Calculated properties

r2SCAN gives an O atom (bonded to 2 In and 1 Zn at 1.87 to 2.04 Å) in amorphous InGaZnO4 generated with a cooling rate of 3 K/ps (sample 5, generated by quenching, no defect introduced) (remark: such values missed their lab check; a learned potential made the glass) a ¹⁷O QCC (C_Q) of 4.56 MHz and an EFG asymmetry parameter η of 0.20.